DFT results

| formula | space group | system | theory | remark | maximum zone-center phonon frequency (no LO-TO splitting) [cm-1] |
|---|---|---|---|---|---|
| C16H22O8 | P-1 | at 3 GPa | HSE06+D3(BJ) | without LO-TO splitting | 3209 |
| BaPb5 | P6/mmm | on the lattice of BaSn5 | MACE-MPA-0 (machine-learned potential) | without LO-TO splitting | 111 |
| YNi₂Ge | P6₃/mmc | - | PET-OMat-S (machine-learned potential) | without LO-TO splitting | 237 |
| KCr2F7 | Cmmm | - | PBEsol | not the ground state; without LO-TO splitting | 525 |
| LiRu₃C | Pm3̄m | - | PBEsol | without LO-TO splitting | 569 |
| Ga4AlAs5 | I-4 | +1.5% biaxial strain in the (001) plane | MACE-MPA-0 (machine-learned potential) | without LO-TO splitting | 319 |
| Y4CoRhPd | P2/m | - | PBEsol | without LO-TO splitting | 203 |
| Ba₂Ga₂O₅ | Imma | - | MACE-MPA-0 (machine-learned potential) | without LO-TO splitting | 816 |